Mo₂ReS₈Ta [P2/m, no. 10] was studied in LDA, where its atomic volume equals 17 Å^3/atom. Within PBEsol, HgMg₇S₆Te₂ [P3m1, no. 156] is found to have a conduction-band effective mass of 0.21 m_e.